## SnO₂ with an amorphous structure, one He atom
PBE0-D3(BJ) on r2SCAN+rVV10 geometries results
remark: not checked against measurements; a learned potential made the glass
solution energy at the lowest site (from the free gas, negative if bound, median over 5 cells): 0.25 eV

## MgSiO₃ with an amorphous structure, one triplet O2 molecule
PBE0-D3(BJ) on r2SCAN+rVV10 geometries results
remark: not checked against measurements; a learned potential made the glass; the search can miss sites where the gas takes an electron or reacts
solution energy at the lowest site (from the free gas, negative if bound, median over 5 cells): 0.23 eV

## Al₂SiO₅ with an amorphous structure, one Kr atom
rev-vdW-DF2 on r2SCAN+rVV10 geometries results
remark: not checked against measurements; a learned potential made the glass; in some cells counted from a lower form of the glass
solution energy at the lowest site (from the free gas, negative if bound, median over 5 cells): 0.66 eV

## HfAl₂O₅ with an amorphous structure, one H2 molecule
PBE0-D3(BJ) on r2SCAN+rVV10 geometries results
remark: not checked against measurements; a learned potential made the glass; for the intact gas, which may also react with the glass
solution energy at the lowest site (from the free gas, negative if bound, median over 5 cells): 0.19 eV

## amorphous Ga2O3, one Ar atom
r2SCAN on r2SCAN+rVV10 geometries results
remark: not checked against measurements; a learned potential made the glass
solution energy at the lowest site (from the free gas, negative if bound, median over 5 cells): 1.16 eV